Calculated properties

| compound | space group | system | method | remark | result | observed |
|---|---|---|---|---|---|---|
| K2MnH6(110) surface | Fm-3m, cubic | 8.6-Å-thick slab | r2SCAN meta-GGA | - | electron affinity χ 2.85 eV | - |
| Ti3Si2 | P4/mbm, tetragonal | V_Ti⁰ (6-fold site), 30-atom supercell, Ti-rich conditions | SevenNet-l3i5 (machine-learned potential) | - | formation energy E_f 3.16 eV | - |
| BeZnTe2 | Pmc21, orthorhombic | Zn_Te⁰ (site 1 of 2), 32-site supercell, all Δμ = 0 relative to the elemental phases | r2SCAN meta-GGA | - | formation energy E_f 4.21 eV | - |
| CoPtNi2Al4 | P4mm | Mn substituting for Co, 1 in 4 | AM05 | - | density of electronic states g(E) within roughly 0.4 eV on either side of the Fermi level 0.468 states/eV per atom | - |
| Ca2Ga2O5 | Ima2, orthorhombic | Mn_Ca, 1 out of 8 | r2SCAN meta-GGA | - | total spin moment per cell 5 μB; largest local magnetic moment (spin contribution) 4.358 μB | - |
| Cs4HgP2 | R-3m | (11-20) surface, 9.2 Å film | DFT (PBEsol) | - | ionization potential (IP) 2.44 eV | - |
| In3Te | R-3m | (11-20) surface, 6.2 Å film | DFT-LDA | doubtful | WF 4.21 eV | - |
| Bi2S3(0001) surface | R-3c, rhombohedral | 9.3-Å-thick slab | PBEsol+D3(BJ) | - | theoretical lowest direct band-gap energy E_dir 1.201 eV | Bi2S3 (Pnma): smallest direct gap 1.7 eV (electrodeposited film) |
| Rb2PdH4 | P42/mnm | (100) surface, 11.6 Å film | r2SCAN meta-GGA | - | electron affinity χ 1.33 eV | - |
| Pt5NiGe3 | Amm2 | (010) surface, 5.8 Å film | WC | doubtful: it includes the strain energy of another functional's geometry | surface energy per unit area 1.55 J m-2 | - |
| PtPd2In | P4/mmm, tetragonal | - | r2SCAN meta-GGA | - | density of electronic states g(E) within roughly 0.4 eV on either side of the Fermi level 0.735 states/eV per atom | - |
| CdZn3S3Te | Cm, monoclinic | - | sX-LDA | - | theoretical maximum gap around the Fermi energy 0.826 eV; theoretical HOMO-LUMO energy gap ΔE_HL 0.826 eV | - |